Calculated properties

Compound & System & Theory & Remark & C_Q(¹⁷O) [MHz] \\
\hline
a-InGaZnO$_4$ at a low density of 5.53 g/cm³ & O atom (bonded to 1 In, 1 Ga and 1 Zn; 2.48 Å from the defect) at an O vacancy holding one H (charge -1; as H on metal; the missing O was bonded to 1 In, 1 Ga and 2 Zn; nearest metals Ga at 1.9 Å, Zn at 2.0 Å, In at 2.2 Å, Zn at 2.7 Å and Ga at 3.5 Å) & LAK on r2SCAN geometries & such values missed their lab check; a learned potential made the glass; it may ionize in a larger cell; metals trap two of the electrons, and in HSE06 such forms are almost never as stable as charge +1 & -3.81 \\